formula & symmetry & case & functional & remark & result \\
\hline
STO (SrTiO$_{3}$) & R-3c & point defect $\mathrm{Sr_{i}}$, growth conditions most conducive to defect formation & r2SCAN with HSE06 band edges & By its imaginary polar vibration the perfect crystal would distort at 0 K, and these numbers are for the undistorted form & formation energy with Fermi level at valence band top (charge +2) 0.06 eV; formation energy with Fermi level at valence band top (charge +1) 3.46 eV; formation energy with Fermi level at valence band top (charge 0) 6.86 eV \\
BiSbTe$_{3}$ & P2/m & point defect $\mathrm{V_{Bi}}$, growth conditions most conducive to defect formation & r2SCAN+rVV10 with HSE06 band edges & further charges may be stable & formation energy with Fermi level at valence band top (charge +1) 0.95 eV; formation energy with Fermi level at valence band top (charge -3) 1.24 eV \\
TlIn$_{2}$PaCl$_{8}$ & P2/m & - & HSE06 & - & calculated layer band gap 1.89 eV \\
orthorhombic iron ditelluride & - & point defect $\mathrm{Br_{Te}}$, growth conditions most conducive to defect formation & r2SCAN with HSE06 band edges & - & formation energy with Fermi level at valence band top (charge +1) 1.40 eV; formation energy with Fermi level at valence band top (charge 0) 1.73 eV; formation energy with Fermi level at valence band top (charge -1) 2.52 eV \\
(1 0 0)-oriented FeSi-type osmium monosilicide surface & - & Os termination above Si & r2SCAN & - & outer atoms move out from slab middle (Os) -0.34 Å \\
(1 1 0)-oriented Zr$_{3}$P surface & P4$_{2}$/n & 2 Zr termination above ZrP & r2SCAN & - & tensile surface stress averaged over directions 1.6 N/m \\
Ga$_{2}$TeS$_{2}$ & I4$_{1}$md & point defect $\mathrm{Te_{i}}$ & r2SCAN+rVV10 with HSE06 band edges & further charges may be stable & unpaired electrons (charge +2) 0.00; unpaired electrons (charge 0) 0.00; unpaired electrons (charge -1) 1; unpaired electrons (charge -2) 0.00 \\
calcium azide (Ca(N$_{3}$)$_{2}$) & Fddd & point defect $\mathrm{V_{N}}$, 16g position (0.12, 0.12, 0.5), host decomposition products as atomic reservoirs & r2SCAN with HSE06 band edges & - & formation energy with Fermi level at valence band top (charge +1) -2.86 eV; formation energy with Fermi level at valence band top (charge 0) 0.63 eV; formation energy with Fermi level at valence band top (charge -1) 5.14 eV \\
Lu$_{3}$B$_{5}$O$_{12}$ & Pmna & point defect $\mathrm{C_{O}}$, 4g site at (0.25, 0.66, 0.25) & HSE06 & further charges may be stable & transition level above valence band (0/-1) 2.71 eV; transition level below conduction band (0/-1) 4.46 eV; transition level above valence band (-1/-2) 4.48 eV; transition level below conduction band (-1/-2) 2.69 eV \\
lithium fluoride (LiF) & - & Schottky defect (V$_{cation}$ + V$_{anion}$), rock-salt & HSE06 & - & formation energy (far apart and fully charged) 2.10 eV \\
BaHfN2 & P4/nmm & (100) surface, ending in BaHfN2 over BaHfN2 & r2SCAN & - & surface energy 1.17 J/m² \\
SrCa$_{2}$P$_{2}$ & P-3m1 & point defect $\mathrm{O_{P}}$, growth conditions most conducive to defect formation & r2SCAN+rVV10 with HSE06 band edges & - & formation energy with Fermi level in mid gap 1.01 eV \\
Mg$_{5}$CdO$_{6}$ & C2/m & point defect $\mathrm{Al_{Mg}}$, 2a site at (0, 0, 0) & HSE06 & - & transition level above valence band (+1/0) 4.53 eV; transition level below conduction band (+1/0) 0.03 eV \\
silicon dioxide (SiO$_{2}$) & I-42d & self-localized electron & r2SCAN & no self-trapped carrier was found & trapping energy 0.00 eV \\
Ta$_{2}$Se & P4/nmm & Se vacancy hopping, path: the easiest & r2SCAN+rVV10 on a learned potential's paths & - & migration barrier 1.54 eV \\
SrPtIn4 & Cmcm & (100) surface, ending in SrPtIn4 over SrPtIn4 & r2SCAN & - & surface energy 0.81 J/m² \\
Pd2CrO6 & P-1 & (01-1) surface, ending in 3 O over Pd2Cr & r2SCAN+rVV10 & - & surface energy 0.22 J/m² \\
lanthanum selenite (La$_{2}$(SeO$_{3}$)$_{3}$) & Pnma & point defect $\mathrm{Li_{i}}$, growth conditions most conducive to defect formation & r2SCAN with HSE06 band edges & further charges may be stable & formation energy with Fermi level in mid gap 0.40 eV \\
diamond cubic silicon & Fd-3m & nearest-neighbor $\mathrm{F_{i}}$–$\mathrm{Se_{Si}}$ pair & HSE06 & shallow levels aren't counted & highest stable charge 1 e; lowest stable charge 0 e \\
(1 1 0)-oriented Cr$_{2}$AlB$_{2}$ MAB phase surface & - & Cr termination above B & r2SCAN & - & moment within spheres of topmost atoms (Cr) 2.43 μB \\
RhZn13 & C2/m & neutral Rh vacancy, Rh-rich & r2SCAN & - & unrelaxed formation energy 2.94 eV; change of net moment 0.0 μB \\
ZnBeGe$_{2}$N$_{4}$ & I-4 & point defect $\mathrm{Al_{Zn}}$, in equilibrium with the host's decomposition products & r2SCAN with HSE06 band edges & - & formation energy with Fermi level at valence band top (charge +1) -1.92 eV; formation energy with Fermi level at valence band top (charge 0) 1.87 eV \\
UAg₂LiCl₈ & P2/m & - & r2SCAN+rVV10 & - & calculated least direct gap 0.89 eV; calculated band gap with spin-orbit coupling 0.72 eV \\
Ba$_{1.875}$Sr$_{1.125}$GeO & Pnma & chemically disordered alloy & r2SCAN+rVV10 & - & volume 28.6 Å³ per atom \\
Ca2FeMoO6 & P21/c & (001) surface, ending in 2 O over FeMo and, on the other side, ending in Ca2O2 over 2 O & r2SCAN+U & - & mean surface energy 1.19 J/m²; filled surface states above valence top 0.18 eV; mean tensile surface stress averaged over directions 1.0 N/m \\
SrCaSe2 & P4/nmm & Li on Ca's site & r2SCAN+rVV10 with HSE06 band edges & further charges may be stable & unpaired electrons (charge 0) 1; unpaired electrons (charge -1) 0.00 \\
(1 1 0)-oriented C$_{20}$H$_{12}$Cd$_{3}$N$_{14}$S$_{6}$ surface & P-1 & S (out of CS) termination above C (out of CS) and CdCN, from the bulk band edges & r2SCAN+rVV10 & - & ionization potential 6.55 eV \\
aluminum nitride (AlN) & Fm-3m & point defect $\mathrm{S_{N}}$, growth conditions most conducive to defect formation & r2SCAN with HSE06 band edges & - & formation energy with Fermi level in mid gap 4.40 eV \\
(1 0 1)-oriented MoBe$_{12}$ surface & I4/mmm & half a plane of Be termination above MoBe$_{4}$ & r2SCAN & - & work function 4.69 eV \\
bismuth(III) sulfide (Bi$_{2}$S$_{3}$) & R-3m & (0001) facet, S termination above Bi & r2SCAN+rVV10 & - & cleavage energy 17.9 meV/Å²; tensile surface stress averaged over directions 0.1 N/m \\
K$_{3}$NbSe$_{4}$ & Pnma & point defect $\mathrm{Br_{Se}}$, 8d: 0.17, 0.57, 0.95 & r2SCAN+rVV10 with HSE06 band edges & further charges may be stable & unpaired electrons (charge +1) 0.00; unpaired electrons (charge 0) 1 \\
Mg3TeO6 & R3 & Li on Mg's site, site 3a at 0 0 0.49 & r2SCAN with HSE06 band edges & further charges may be stable & emission width at 300 K (electron capture at charge 0) 0.73 eV \\